Task: estimate the r²SCAN+D4 result for a neutral Sb vacancy (site 1 of 3) in Ga7P2As2Sb3 in Cm (42-atom cell, from the pure elements) (remark: doubtful).
Answer: formation enthalpy 2.25 eV